Relaxed structures from a DFT study of the aqueous cleavage of the Ge-Si bond of Ge(SiH3)(OH)2-SiH3 (a cluster model of SiGe) by OH⁻; 2 further explicit waters

They can include metastable forms and fragments. Learned potentials proposed many of the starting structures.

The reactants' complex (1 Ge, 13 H, 5 O and 2 Si atoms, charge -1, singlet), relaxed in B3LYP-D4 in a continuum of water:
21
pbc="F F F"
O 0.679 -1.486 -1.154
Ge -0.434 -0.204 -0.373
O 0.151 0.121 1.251
Si -2.641 -1.177 -0.326
Si -0.08 1.656 -1.861
O 2.524 1.147 1.315
O 3.275 -0.491 -0.832
O -1.356 -0.78 3.179
H 0.59 -2.348 -0.717
H 1.57 0.777 1.301
H -3.154 -1.361 -1.71
H -2.604 -2.504 0.344
H -3.58 -0.291 0.411
H -0.323 1.262 -3.274
H -1.019 2.756 -1.512
H 1.31 2.165 -1.736
H 2.438 2.077 1.057
H 3.095 0.129 -0.088
H 2.397 -0.906 -0.993
H -2.06 -0.125 3.288
H -0.777 -0.416 2.428

The products' complex (1 Ge, 13 H, 5 O and 2 Si atoms, charge -1, singlet), relaxed in B3LYP-D4 in a continuum of water:
21
pbc="F F F"
O -1.535 -0.485 3.001
Ge -0.65 -0.107 1.441
O -1.892 0.137 0.257
Si 0.968 1.628 1.794
Si 1.898 -0.724 -1.864
O 0.297 -1.629 1.065
O -2.169 -1.872 -1.424
O -1.473 2.235 -1.271
H -0.924 -0.642 3.739
H -0.211 -2.209 0.474
H 0.27 2.843 2.284
H 1.663 1.933 0.521
H 1.959 1.187 2.808
H 2.836 -0.586 -0.724
H 0.748 0.192 -1.687
H 2.61 -0.37 -3.119
H -2.044 -1.098 -0.788
H -1.476 -1.758 -2.09
H 1.418 -2.124 -1.961
H -0.67 2.024 -1.77
H -1.623 1.426 -0.686

An intermediate (1 Ge, 13 H, 5 O and 2 Si atoms, charge -1, singlet), relaxed in B3LYP-D4 in a continuum of water:
21
pbc="F F F"
O 1.488 0.642 2.048
Ge 0.749 0.203 0.245
O -0.184 1.819 0.256
Si -0.283 -1.705 1.269
Si 2.877 0.241 -0.871
O -2.773 -0.666 -1.526
O -2.899 1.275 0.499
O -0.18 -0.199 -1.503
H 2.186 1.312 1.994
H 0.073 2.29 1.065
H -1.121 -2.504 0.335
H -1.144 -1.269 2.401
H 0.763 -2.607 1.823
H 3.347 -1.153 -1.103
H 2.77 0.908 -2.198
H 3.925 0.946 -0.081
H -2.888 -1.576 -1.216
H -1.944 1.514 0.442
H -2.988 0.564 -0.175
H -0.003 0.487 -2.165
H -1.774 -0.521 -1.539

An intermediate (1 Ge, 13 H, 5 O and 2 Si atoms, charge -1, singlet), relaxed in B3LYP-D4 in a continuum of water:
21
pbc="F F F"
O -2.099 -1.784 -0.095
Ge -0.438 -1.332 -0.581
O -0.61 0.267 -1.41
Si 1.203 -1.307 1.163
Si 2.44 1.529 -1.21
O -0.189 -2.592 -1.852
O -2.097 1.99 0.127
O -2.899 0.009 1.829
H -2.423 -1.197 0.635
H 0.303 0.717 -1.411
H 1.02 -0.065 1.947
H 0.977 -2.495 2.025
H 2.553 -1.364 0.559
H 2.832 2.83 -1.909
H 3.613 0.688 -1.711
H 3.029 1.868 0.157
H 0.715 -2.58 -2.204
H -1.474 2.636 0.495
H -1.545 1.411 -0.459
H -2.604 0.8 1.31
H -2.306 -0.028 2.594
